With HSE06 hybrid DFT, we obtain for the (1 0 0) surface plane of orthorhombic Al1 Fe2 La1 O6 (Imm2) (film thickness 8.4 Å) a largest spin moment on one atom of 4.118 μB.

With GGA-PBEsol, we obtain for a neutral C interstitial in Cr3N2 (R-3c) (40-atom cell) a largest shift of a host atom of 0.113 Å.

With MACE-MPA-0 (machine-learned potential), we obtain for neutral Mg on the La site ($\mathrm{Mg_{La}}$) in hexagonal Cu1 La1 Mg4 (P-62m) (54-atom supercell, referenced to the pure elements) a defect formation energy of 1.18 eV.

With r2SCAN+rVV10, we obtain for a neutral W vacancy (site 1 of 8) in Ta3NbW8 (P3m1) (36-atom cell) a density of states within about 0.4 eV of the Fermi level of 0.564 states/eV per atom.

Calculations on the (10-11) surface plane of hexagonal Cd1 O1 (P6$_3$/mmc) (film thickness 8.2 Å) with r2SCAN meta-GGA yield an electron affinity of 5.37 eV.

With HSE06 hybrid DFT, we obtain for O substituting for F (site 3 of 3) in Ge2SnF8 (C2/m) (1 in 24) (remark: doubtful) a calculated widest gap near the Fermi level of 2.146 eV.

Calculations on monoclinic Co1 Mn2 Mo2 V1 (C2/m) with AM05 yield a volume of 12.3 Å³ per atom.

With HSE06+D3(BJ), we obtain for monoclinic Ga4 S3 Te3 (Cm) a calculated band gap of 0.00 eV.

Calculations on the (1 0 0) surface plane of tetragonal Fe1 O6 Sb2 (P4$_2$/mnm) (film thickness 4.7 Å) with r2SCAN meta-GGA yield a work function of 5.98 eV.

With r2SCAN meta-GGA, we obtain for Te replacing Bi ($\mathrm{Te_{Bi}}$) in trigonal Bi1 Ga1 H1 Rb1 (P3m1) (doped with 16.7% tellurium) (remark: doubtful: the k-mesh, or the interpolation on it, may be too coarse) a mean distance from the doped site to its 3 nearest neighbours of 2.820 Å.

With PET-OMAD-S+D3(BJ) (machine-learned potential), we obtain for monoclinic Ga2 In2 Se3 Te1 (Pm) a shear modulus (Hill average) of 18.56 GPa, a Young's modulus (Hill average) of 47.48 GPa and a Poisson's ratio (Hill average) of 0.279.

With SCAN+rVV10, we obtain for trigonal Al1 Ga4 In1 N6 (P3) a calculated band gap of 2.09 eV.

Calculations on a neutral O interstitial ($\mathrm{O_{i}}$) in cubic Ta1 Zn7 (Fm-3m) (32-atom supercell, Ta-rich conditions) with r2SCAN+rVV10 (remark: doubtful) yield a defect formation energy of -0.11 eV.

Calculations on a neutral Cd vacancy ($\mathrm{V_{Cd}}$) (site 1 of 2) in trigonal Cd2 Se1 Te5 Zn4 (P3m1) (36 atoms/cell) with r2SCAN+D3(BJ) (remark: doubtful: the moment doesn't fit the electron count, so bands are partly filled on this k-mesh) yield a net spin moment of the cell of 0.625 μB and a largest spin moment on one atom of 0.084 μB.

With OFR2, we obtain for cubic Ag16 Bi1 Ca4 Sb3 (P-43m) an energy of formation of -0.23 eV per atom.

With GGA-PBEsol, we obtain for Cu replacing Mg ($\mathrm{Cu_{Mg}}$) in tetragonal Mg1 Te4 Y2 (I4$_1$/amd) (1 out of 4) a substitution energy of 2.19 eV.

Calculations on the (0 1 0) surface plane of monoclinic Cd1 Pb1 Sn2 Te4 (C2/m) (film thickness 11.1 Å) with HISS (remark: doubtful: it includes the strain energy of another functional's geometry) yield a surface energy of 0.24 J/m².

Calculations on a neutral Pd-on-Cu antisite (site 3 of 3) in PdCu6 (R-3m) (28-atom cell) with DFT-LDA yield a density of states within about 0.4 eV of the Fermi level of 0.313 states/eV per atom.

With SevenNet-l3i5 (machine-learned potential), we obtain for In replacing Cd ($\mathrm{In_{Cd}}$) (next to 4 Te) in triclinic Cd3 Hg2 S1 Te4 (P1) (1 out of 9) a substitution energy of 0.18 eV.

With DFT-LDA, we obtain for Rh4Co (R-3m) a net moment of 0.36 μB per atom.

With r2SCAN meta-GGA, we obtain for Zr3VN (C2/m) a mean distance from V to its 2 nearest neighbours of 1.974 Å.

With r2SCAN meta-GGA, we obtain for Ta replacing vanadium ($\mathrm{Ta_{V}}$) in tetragonal Mo7 V1 (P4/mmm) (1 out of 4) a substitution energy of -0.02 eV.

With DFT-LDA, we obtain for hexagonal Ag1 Au1 Sr1 (P-6m2) a bulk modulus of 59 GPa.

With SevenNet-l3i5 (machine-learned potential), we obtain for a neutral Al vacancy ($\mathrm{V_{Al}}$) in tetragonal Al1 Pt2 (I4/mmm) (27-atom supercell, Al-rich conditions) a defect formation energy of 2.84 eV.

With r2SCAN meta-GGA, we obtain for F replacing O ($\mathrm{F_{O}}$) (site 1 of 3) in trigonal Ba5 Co5 O14 (P-3m1) (1 out of 14) a net spin moment of the cell of 10 μB and a largest spin moment on one atom of 2.909 μB.

With GW (G0W0 from r2SCAN), we obtain for the (110) surface of Rb2TeO2F4 (C2/m) (5.2 Å film) (remark: doubtful) a calculated band gap of 7.55 eV.

Calculations on monoclinic Cu6 La1 Ni6 (C2/m) with GGA-PBEsol yield a density of states within about 0.4 eV of the Fermi level of 0.841 states/eV per atom.

Calculations on the (0 1 0) surface plane of orthorhombic Fe1 Nb8 (Fmmm) (film thickness 19.4 Å) with HISS yield a calculated band gap of 0.00 eV.

Calculations on monoclinic As1 Bi3 Se3 (P2$_1$/m) with HSE06 hybrid DFT yield a calculated smallest direct gap of 0.906 eV.

With r2SCAN meta-GGA, we obtain for the (001) surface of CsAgCl2 (P4/nmm) (9.7 Å film) an electron affinity of 2.50 eV.

Calculations on Sn replacing Al ($\mathrm{Sn_{Al}}$) (site 6 of 6) in rhombohedral Al6 As5 Ga1 P2 (R3m) (1 out of 18) with DFT-LDA (remark: doubtful) yield a net spin moment of the cell of 0.207 μB and a largest spin moment on one atom of 0.042 μB.

Calculations on neutral interstitial Rb ($\mathrm{Rb_{i}}$) in hcp Rb (P6$_3$/mmc) (36 atoms/cell) with r2SCAN meta-GGA yield a largest shift of a host atom of 0.703 Å.